With optB86b-vdW, we obtain for a bilayer of GaSe-type Ga2SSe (Se-Ga-Ga-S from the bottom) on HfS2 midway between AbC AbbA and AbC BccB stacking (sites lettered from the bottom, anions in capitals, strained to a common lattice) (remark: not checked against measurements; sensitive to the choice of valence shells) an energy relative to AbC AbbA stacking of 18.72 meV per unit cell and a van der Waals gap (distance between facing atomic planes) of 3.215 angstrom.